According to r2SCAN+rVV10, an α-In2Se3-type monolayer of GaInSSe2 (Se-Ga-S-In-Se from the bottom) (the polar form is the one with its fourfold metal below, uniform polarization reversal at fixed lattice, starting with the fourfold metal below and sixfold above, s is the path length over all atoms) (remark: not checked against measurements) has an E(s) − E(0) at s = 4.24 Å of 598.9 meV per 5-atom cell.